Relaxed structures from a DFT study of an ordered monolayer of the thiol C12H10S (R-SH → RS* + ½ H2, R = biphenyl-4-yl) on bare Ta(110)

They can include metastable forms, forms that only their symmetry keeps from distorting, and reference structures, such as a clean host or a free molecule. Many lattices were held, and may come from another functional. Learned potentials proposed many of the starting structures, and made any amorphous part.

A slab (24 C, 18 H, 2 S and 20 Ta atoms), relaxed in rev-vdW-DF2 with the first 10 atoms held:
64
Lattice="-6.6556 2.6893 0 -0.9508 -5.3786 0 0 0 36" pbc="T T F"
Ta -2.852 -4.034 1
Ta -6.656 -1.345 1
Ta -3.803 -1.345 1
Ta -0.951 -1.345 1
Ta -4.754 1.345 1
Ta -4.754 -2.689 3.329
Ta -1.902 -2.689 3.329
Ta -5.705 0 3.329
Ta -2.852 0 3.329
Ta 0 0 3.329
Ta -3.83 -1.38 5.586
Ta -0.94 -1.315 5.615
Ta -2.858 -4.028 5.652
Ta -6.668 -1.334 5.658
Ta -4.751 1.349 5.713
Ta -2.986 -0.149 7.845
Ta -1.832 -2.575 7.908
Ta -1.005 -5.272 8.027
Ta -5.756 -0.023 8.022
Ta -4.729 -2.648 8.058
S -2.88 -4.109 9.501
S -5.317 1.723 9.758
H -3.206 -0.878 10.837
C -3.029 -4.462 11.243
H -5.29 -1.487 11.4
C -5.468 2.058 11.51
C -2.792 -0.222 11.614
H -1.91 -2.754 11.923
H -6.649 0.303 11.895
C -5.816 -2.187 12.058
C -2.466 -3.643 12.219
C -6.167 1.176 12.335
C -2.956 -0.516 12.961
H -3.495 -1.424 13.214
C -5.892 -1.964 13.432
C -2.639 -3.954 13.565
C -6.222 1.407 13.706
H -5.429 -1.07 13.851
C -2.426 0.297 13.977
H -2.175 -3.298 14.304
C -6.536 -2.866 14.293
H -6.811 0.737 14.333
H -3.753 -1.884 15.071
C -2.619 -0.053 15.404
H -6.953 -0.532 15.641
C -6.552 -2.649 15.76
C -3.32 -1.206 15.807
H -2.561 -3.685 16.174
C -6.77 -1.375 16.307
H -5.162 0.675 16.27
C -2.128 0.774 16.427
C -5.395 1.668 16.655
C -3.512 -1.505 17.155
H -4.092 -2.386 17.425
C -6.821 -1.167 17.682
C -2.295 0.466 17.773
C -5.424 1.876 18.036
H -7.049 -0.17 18.062
C -2.989 -0.681 18.15
H -2.843 -4.237 18.531
C -6.623 -2.233 18.558
H -5.228 1.036 18.706
H -3.143 -0.923 19.206
H -6.661 -2.077 19.639

A slab (24 C, 18 H, 2 S and 20 Ta atoms), relaxed in rev-vdW-DF2 with the first 10 atoms held:
64
Lattice="-6.6556 2.6893 0 -0.9508 -5.3786 0 0 0 36" pbc="T T F"
Ta -2.852 -4.034 1
Ta -6.656 -1.345 1
Ta -3.803 -1.345 1
Ta -0.951 -1.345 1
Ta -4.754 1.345 1
Ta -4.754 -2.689 3.329
Ta -1.902 -2.689 3.329
Ta -5.705 0 3.329
Ta -2.852 0 3.329
Ta 0 0 3.329
Ta -6.667 -1.374 5.615
Ta -3.777 -1.309 5.586
Ta -2.857 -4.037 5.712
Ta -0.94 -1.354 5.658
Ta -4.749 1.34 5.652
Ta -4.622 -2.541 7.846
Ta -5.775 -0.115 7.907
Ta -1.852 -2.665 8.021
Ta -6.602 2.583 8.027
Ta -2.878 -0.04 8.059
S -4.729 1.419 9.502
S -2.289 -4.412 9.758
H -4.4 -1.81 10.832
C -4.582 1.778 11.243
H -2.318 -1.2 11.402
C -2.142 -4.743 11.511
C -4.817 -2.462 11.611
H -0.966 -2.984 11.896
H -5.707 0.076 11.927
C -1.794 -0.498 12.059
C -5.149 0.965 12.221
C -1.448 -3.858 12.336
C -4.657 -2.161 12.956
H -4.117 -1.252 13.206
C -1.721 -0.718 13.434
C -4.98 1.283 13.566
C -1.396 -4.087 13.708
H -2.185 -1.612 13.853
C -5.192 -2.967 13.974
H -0.81 -3.414 14.336
C -1.081 0.186 14.296
H -5.45 0.633 14.306
H -3.866 -0.782 15.062
C -5.004 -2.61 15.4
H -0.667 -2.145 15.65
C -4.301 -1.456 15.8
C -1.068 -0.028 15.763
H -5.065 1.027 16.176
H -2.46 -3.35 16.267
C -0.853 -1.301 16.314
C -5.498 -3.431 16.426
C -2.228 -4.343 16.655
C -4.112 -1.152 17.147
H -3.531 -0.271 17.415
C -0.805 -1.505 17.69
C -5.333 -3.117 17.771
C -2.204 -4.547 18.037
H -0.578 -2.502 18.073
C -4.638 -1.969 18.145
H -4.788 1.589 18.531
C -1.006 -0.437 18.562
H -2.403 -3.706 18.703
H -4.487 -1.724 19.199
H -0.973 -0.591 19.644

A slab (24 C, 18 H, 2 S and 20 Ta atoms), relaxed in rev-vdW-DF2 with the first 10 atoms held:
64
Lattice="-6.6556 2.6893 0 -0.9508 -5.3786 0 0 0 36" pbc="T T F"
Ta -2.852 -4.034 1
Ta -6.656 -1.345 1
Ta -3.803 -1.345 1
Ta -0.951 -1.345 1
Ta -4.754 1.345 1
Ta -4.754 -2.689 3.329
Ta -1.902 -2.689 3.329
Ta -5.705 0 3.329
Ta -2.852 0 3.329
Ta 0 0 3.329
Ta -0.977 -1.376 5.588
Ta -4.744 1.377 5.614
Ta -2.848 -4.03 5.707
Ta -6.664 -1.339 5.652
Ta -3.817 -1.335 5.655
Ta -0.135 -0.149 7.867
Ta -5.635 0.124 7.905
Ta -4.813 -2.576 8.035
Ta -2.904 -0.027 8.007
Ta -1.867 -2.645 8.055
S -6.69 -1.39 9.496
S -3.404 -3.67 9.727
H -0.398 -0.622 11.173
C -6.824 -1.511 11.27
C -3.563 -3.482 11.493
H -2.386 -1.676 11.576
H -5.749 0.321 11.619
H -3.736 0.074 11.69
C -7.538 -2.571 11.833
C -6.271 -0.52 12.076
C -2.964 -2.406 12.152
C -3.304 0.927 12.216
C -1.017 -5.333 13.217
C -3.089 -2.297 13.535
C -6.416 -0.607 13.455
C -3.411 1.045 13.597
H -0.649 -0.767 13.654
C -7.11 -1.668 14.055
H -2.602 -1.468 14.053
H -5.98 0.168 14.086
H -3.957 0.284 14.155
C -3.79 -3.255 14.287
C -7.233 -1.731 15.525
H -5.851 1.537 15.655
C -3.898 -3.158 15.757
H -1.014 -2.317 15.767
H -4.335 -1.045 15.776
H -2.533 0.128 16.108
C -6.113 2.438 16.213
C -0.821 -3.261 16.279
C -4.146 -1.929 16.386
C -2.795 1.084 16.566
C -6.172 2.388 17.604
C -0.891 -3.311 17.669
C -4.233 -1.837 17.772
C -3.819 -4.2 17.954
H -5.975 1.446 18.115
H -1.141 -2.408 18.227
H -4.481 -0.879 18.23
C -7.366 -1.831 18.338
C -4.064 -2.971 18.565
H -2.687 0.292 18.563
H -7.413 -1.87 19.43
H -4.129 -2.899 19.654

A slab (24 C, 18 H, 2 S and 24 Ta atoms), relaxed in rev-vdW-DF2 with the first 12 atoms held:
68
Lattice="0 8.0679 0 -5.7048 0 0 0 0 36" pbc="T T F"
Ta -4.754 1.345 1
Ta -1.902 1.345 1
Ta -2.852 4.034 1
Ta 0 4.034 1
Ta -3.803 6.723 1
Ta -0.951 6.723 1
Ta -2.852 0 3.329
Ta 0 0 3.329
Ta -3.803 2.689 3.329
Ta -0.951 2.689 3.329
Ta -4.754 5.379 3.329
Ta -1.902 5.379 3.329
Ta -1.906 1.356 5.648
Ta -0.001 4.01 5.608
Ta -2.849 4.061 5.609
Ta -4.753 1.334 5.684
Ta -3.805 6.731 5.688
Ta -0.949 6.712 5.658
Ta -0.911 2.708 7.948
Ta -3.679 2.796 7.918
Ta -4.893 5.26 7.926
Ta -2.769 0.127 8
Ta -1.941 5.357 7.978
Ta -0.055 7.944 8.015
S -5.005 1.625 9.621
S -3.581 6.489 9.582
C -5.402 2.159 11.281
H -1.614 1.155 11.355
C -3.565 6.554 11.371
H -5.578 7.326 11.436
H -3.565 3.288 11.457
H -1.578 5.722 11.6
C -0.89 1.772 11.899
C -4.487 2.972 11.956
C -4.686 7.077 12.016
C -2.439 6.174 12.106
C -1.147 2.18 13.206
C -4.756 3.369 13.261
C -4.65 7.297 13.387
C -2.419 6.395 13.485
H -2.086 1.858 13.661
H -4.015 3.996 13.76
C -0.229 2.972 13.931
H -5.536 7.724 13.86
H -1.521 6.109 14.039
C -3.505 7.001 14.152
C -0.466 3.345 15.35
H -5.146 0.649 15.515
H -4.388 4.582 15.547
H -2.316 2.211 15.588
C -3.462 7.339 15.596
C -5.264 4.168 16.049
C -4.398 0.169 16.15
C -1.579 2.859 16.068
H -1.755 6.077 16.085
C -2.494 6.79 16.459
C -1.762 3.168 17.415
C -5.443 4.474 17.397
C -4.384 0.489 17.506
C -2.468 7.126 17.812
H -5.128 1.188 17.897
H -2.636 2.77 17.936
H -4.713 5.116 17.898
C -0.839 3.968 18.093
C -3.416 8.002 18.346
H -1.699 6.689 18.454
H -0.981 4.199 19.151
H -3.394 0.188 19.409

A slab (24 C, 18 H, 2 S and 24 Ta atoms), relaxed in rev-vdW-DF2 with the first 12 atoms held:
68
Lattice="0 8.0679 0 -5.7048 0 0 0 0 36" pbc="T T F"
Ta -4.754 1.345 1
Ta -1.902 1.345 1
Ta -2.852 4.034 1
Ta 0 4.034 1
Ta -3.803 6.723 1
Ta -0.951 6.723 1
Ta -2.852 0 3.329
Ta 0 0 3.329
Ta -3.803 2.689 3.329
Ta -0.951 2.689 3.329
Ta -4.754 5.379 3.329
Ta -1.902 5.379 3.329
Ta -1.9 1.364 5.628
Ta -0.009 4.007 5.602
Ta -2.857 4.055 5.62
Ta -4.749 1.333 5.693
Ta -3.803 6.727 5.68
Ta -0.947 6.718 5.668
Ta -2.743 0.15 7.948
Ta -0.946 2.716 7.946
Ta -4.902 5.245 7.913
Ta -3.706 2.785 7.96
Ta -1.971 5.372 7.969
Ta -0.024 7.959 8.044
S -3.686 6.609 9.529
S -5.134 1.722 9.68
H -1.717 2.968 10.995
H -1.554 7.493 11.249
C -3.526 6.609 11.311
C -5.455 2.149 11.393
H -5.457 5.691 11.655
C -0.954 2.761 11.757
C -2.379 7.16 11.889
H -3.524 1.449 12.063
C -4.577 6.155 12.112
C -4.47 1.91 12.353
C -1.168 3.117 13.088
H -2.123 3.582 13.345
C -2.319 7.322 13.27
C -4.507 6.336 13.491
C -4.693 2.278 13.677
H -1.417 7.774 13.689
C -0.195 2.883 14.082
H -5.358 6.007 14.091
C -3.4 6.962 14.103
H -3.895 2.098 14.401
H -2.123 4.563 15.112
H -1.608 0.46 15.491
C -0.418 3.265 15.499
C -3.399 7.286 15.552
C -1.462 4.138 15.871
H -5.198 6.153 16.042
C -2.406 0.047 16.113
H -4.487 2.068 16.296
C -4.411 6.813 16.413
C -5.292 2.77 16.525
C -1.665 4.497 17.204
C -2.42 0.385 17.466
H -2.484 5.175 17.457
C -4.43 7.157 17.764
H -1.637 1.037 17.859
C -5.485 3.143 17.854
C -0.822 4.005 18.203
C -3.434 7.975 18.301
H -5.233 6.773 18.398
H -4.816 2.744 18.621
H -0.978 4.293 19.245
H -3.448 0.174 19.36

A slab (24 C, 18 H, 2 S and 24 Ta atoms), relaxed in rev-vdW-DF2 with the first 12 atoms held:
68
Lattice="-4.754 5.3786 0 -3.8032 -5.3786 0 0 0 36" pbc="T T F"
Ta -2.852 -4.034 1
Ta -6.656 -1.345 1
Ta -3.803 -1.345 1
Ta -0.951 -1.345 1
Ta -4.754 1.345 1
Ta -1.902 1.345 1
Ta -4.754 -2.689 3.329
Ta -1.902 -2.689 3.329
Ta -5.705 0 3.329
Ta -2.852 0 3.329
Ta 0 0 3.329
Ta -3.803 2.689 3.329
Ta -6.657 -1.365 5.598
Ta -3.804 -1.322 5.584
Ta -0.947 -1.339 5.633
Ta -2.855 -4.037 5.685
Ta -1.907 1.338 5.674
Ta -4.754 1.356 5.683
Ta -4.607 -2.558 7.905
Ta -5.861 -0.117 7.936
Ta -0.09 -0.059 7.948
Ta -6.572 2.764 7.93
Ta -2.979 -0.118 8.004
Ta -3.679 2.794 8.045
S -1.663 1.277 9.557
S -5.12 1.49 9.605
H -4.737 -1.96 11.336
H -6.967 0.054 11.3
C -1.597 1.36 11.342
C -5.444 1.585 11.363
H -2.243 -0.689 11.606
H -4 3.164 11.665
C -6.4 0.742 11.938
C -5.036 -2.815 11.954
C -1.965 0.247 12.103
C -4.73 2.501 12.139
C -5.084 -2.717 13.342
C -6.625 0.809 13.313
C -1.995 0.357 13.49
C -4.95 2.541 13.514
H -4.811 -1.767 13.814
H -7.388 0.17 13.768
H -2.31 -0.506 14.084
C -1.674 1.567 14.136
C -5.89 1.693 14.12
H -4.381 3.237 14.136
H -3.029 -2.297 15.492
H -6.276 -1.634 15.574
C -6.09 1.744 15.595
C -1.787 1.686 15.605
H -1.114 -0.336 16.01
H -4.432 0.425 16.032
C -2.355 -2.849 16.152
C -6.025 -2.495 16.201
C -1.486 0.598 16.442
C -5.241 1.03 16.453
C -2.518 -2.77 17.536
C -6.173 -2.396 17.583
C -1.623 0.7 17.826
C -5.411 1.101 17.837
H -3.322 -2.156 17.948
H -6.535 -1.461 18.018
C -6.425 1.892 18.382
C -2.071 1.891 18.402
H -1.369 -0.158 18.454
H -4.736 0.542 18.49
H -6.555 1.948 19.465
H -2.188 1.969 19.485

A slab (24 C, 18 H, 2 S and 28 Ta atoms), relaxed in rev-vdW-DF2 with the first 14 atoms held:
72
Lattice="8.5572 8.0679 0 -3.8032 2.6893 0 0 0 36" pbc="T T F"
Ta -1.902 1.345 1
Ta 0.951 1.345 1
Ta 0 4.034 1
Ta 2.852 4.034 1
Ta 1.902 6.723 1
Ta 4.754 6.723 1
Ta 3.803 9.412 1
Ta 0 0 3.329
Ta -0.951 2.689 3.329
Ta 1.902 2.689 3.329
Ta 0.951 5.379 3.329
Ta 3.803 5.379 3.329
Ta 2.852 8.068 3.329
Ta 5.705 8.068 3.329
Ta 0.929 1.326 5.648
Ta 0.006 4.062 5.627
Ta 4.757 6.718 5.562
Ta -1.903 1.346 5.681
Ta 2.846 4.04 5.674
Ta 1.889 6.712 5.652
Ta 3.819 9.429 5.662
Ta 1.845 2.642 7.936
Ta -0.902 2.782 7.919
Ta 3.869 5.47 7.908
Ta 5.63 7.951 7.905
Ta 2.853 8.069 7.855
Ta 0.001 0.009 8.049
Ta 0.944 5.38 7.994
S 6.568 9.438 9.59
S 2.66 4.233 9.659
H -2.256 3.82 11.048
C 1.846 4.913 11.112
H 3.022 6.73 11.092
H 0.505 3.231 11.322
C 6.006 9.761 11.268
C 2.23 6.168 11.6
C -2.622 3.019 11.701
C 0.83 4.187 11.743
H 5.619 7.683 11.731
C 5.538 8.72 12.076
C 1.585 6.692 12.717
C 0.587 0.619 12.926
C 0.205 4.72 12.866
H 1.907 7.668 13.092
H 0.481 1.665 13.225
H -0.611 4.158 13.325
C 4.962 9.024 13.308
C 0.569 5.979 13.383
C 4.831 10.356 13.751
H 4.623 8.208 13.951
H 4.083 5.904 14.121
C 3.719 3.824 14.597
C 3.673 5.206 14.855
C 7.95 8.003 15.018
H 2.877 8.936 15.025
H 0.476 1.788 15.339
H -0.61 4.569 15.401
C 3.139 2.962 15.547
C 6.955 7.165 15.551
C -0.313 1.127 15.706
C 3.07 5.707 16.008
H 3.03 6.786 16.176
C 2.535 3.461 16.699
C 6.274 7.506 16.72
C -1 1.473 16.869
C 2.496 4.837 16.938
H 5.496 6.84 17.102
H -0.755 2.407 17.382
H 2.099 2.766 17.423
C 6.567 8.7 17.382
H 2.015 5.23 17.836
H 6.022 8.976 18.287

A slab (24 C, 18 H, 2 S and 28 Ta atoms), relaxed in rev-vdW-DF2 with the first 14 atoms held:
72
Lattice="8.5572 8.0679 0 -3.8032 2.6893 0 0 0 36" pbc="T T F"
Ta -1.902 1.345 1
Ta 0.951 1.345 1
Ta 0 4.034 1
Ta 2.852 4.034 1
Ta 1.902 6.723 1
Ta 4.754 6.723 1
Ta 3.803 9.412 1
Ta 0 0 3.329
Ta -0.951 2.689 3.329
Ta 1.902 2.689 3.329
Ta 0.951 5.379 3.329
Ta 3.803 5.379 3.329
Ta 2.852 8.068 3.329
Ta 5.705 8.068 3.329
Ta 0.931 1.322 5.645
Ta 0.01 4.061 5.631
Ta 4.758 6.721 5.56
Ta -1.899 1.344 5.679
Ta 2.847 4.038 5.675
Ta 1.888 6.709 5.656
Ta 3.821 9.43 5.664
Ta 1.843 2.63 7.933
Ta -0.896 2.78 7.919
Ta 3.873 5.476 7.901
Ta 5.631 7.952 7.901
Ta 2.856 8.068 7.853
Ta 0.944 5.38 8.013
Ta -3.792 2.693 8.062
S 2.7 4.2 9.635
S 6.627 9.398 9.583
H -2.169 3.735 11.107
C 1.999 4.798 11.181
H 3.195 6.603 11.18
C 6.164 9.666 11.3
H 0.646 3.123 11.377
C 2.421 6.027 11.701
H 5.873 7.567 11.744
C -2.475 2.913 11.764
C 1.003 4.057 11.824
C 5.783 8.595 12.114
C 1.828 6.513 12.863
C -3.001 3.16 13.028
C 0.43 4.552 12.992
H 2.173 7.472 13.263
H 0.684 1.508 13.356
C 5.274 8.858 13.385
H -0.376 3.983 13.463
C 0.827 5.788 13.537
C 5.125 10.177 13.858
H 4.998 8.02 14.03
H 4.289 5.695 14.304
C 0.217 6.292 14.785
C 3.938 4.982 15.053
H 3.214 8.716 15.146
C 4.486 10.471 15.159
H 0.831 1.552 15.505
H -0.205 4.325 15.595
C 7.304 6.931 15.691
C -0.291 5.404 15.752
C 0.047 0.885 15.873
C 3.37 5.455 16.235
H 3.3 6.532 16.411
C 2.944 3.187 16.935
C 6.648 7.244 16.881
C -0.614 1.202 17.059
C 2.869 4.56 17.184
H 5.873 6.573 17.261
H -0.354 2.121 17.592
C 6.958 8.42 17.568
H 2.565 2.474 17.672
H 2.415 4.932 18.105
H 6.43 8.677 18.488

A slab (24 C, 18 H, 2 S and 28 Ta atoms), relaxed in rev-vdW-DF2 with the first 14 atoms held:
72
Lattice="-9.5081 2.6893 0 -0.9508 -5.3786 0 0 0 36" pbc="T T F"
Ta -2.852 -4.034 1
Ta -9.508 -1.345 1
Ta -6.656 -1.345 1
Ta -3.803 -1.345 1
Ta -0.951 -1.345 1
Ta -7.606 1.345 1
Ta -4.754 1.345 1
Ta -7.606 -2.689 3.329
Ta -4.754 -2.689 3.329
Ta -1.902 -2.689 3.329
Ta -8.557 0 3.329
Ta -5.705 0 3.329
Ta -2.852 0 3.329
Ta 0 0 3.329
Ta -2.88 -4.046 5.622
Ta -0.956 -1.353 5.64
Ta -9.483 -1.322 5.605
Ta -3.81 -1.324 5.626
Ta -6.652 -1.349 5.697
Ta -7.591 1.347 5.677
Ta -4.77 1.347 5.697
Ta -10.435 -2.611 7.821
Ta -1.95 -2.741 7.881
Ta -4.719 -2.609 7.897
Ta -7.622 -2.646 7.953
Ta -2.828 -0.055 7.966
Ta -8.645 0 8.015
Ta -5.701 -0.02 8.175
S -0.901 -1.327 9.575
H -6.879 0.736 9.746
S -5.069 -4.165 9.773
C -7.894 -1.235 9.794
C -6.951 -0.282 10.284
H -9.106 -2.915 10.505
C -8.275 -2.239 10.731
H -2.773 -2.812 10.781
C -3.029 0.814 11.155
C -2.929 -3.684 11.423
C -6.458 -0.304 11.595
H -4.019 -1.03 11.717
C -3.223 -0.32 11.949
H -5.785 0.487 11.927
C -7.678 -2.339 11.99
C -6.736 -1.39 12.435
C -2.076 -3.932 12.492
H -1.232 -3.259 12.667
H -8.011 -3.121 12.679
C -2.377 -0.544 13.036
H -5.463 -3.6 13.342
C -1.321 0.336 13.329
C -6.03 -1.544 13.725
H -2.56 -1.409 13.678
C -5.415 -2.766 14.047
H -9.449 0.765 14.008
H -6.371 0.486 14.385
C -0.452 0.119 14.508
C -5.901 -0.472 14.62
C -9.331 1.573 14.736
C -4.693 -2.91 15.232
H -1.7 -3.264 15.285
C -1.206 -4.227 15.441
H -4.203 -3.862 15.449
C -5.202 -0.624 15.818
C -8.54 1.376 15.868
H -8.062 0.408 16.028
C -4.59 -1.841 16.126
H -5.133 0.218 16.512
C -9.928 -1.738 16.575
C -9.311 -2.971 16.792
H -4.028 -1.955 17.057
H -9.804 -0.926 17.295
H -8.693 -3.13 17.679
